Computed values

AlIn₂N₃ [Cmc2₁, orthorhombic] by derived from HSE06, and from the study of doping limits (r2SCAN, against HSE06's band edges) -> span between the two doping limits 3.56 eV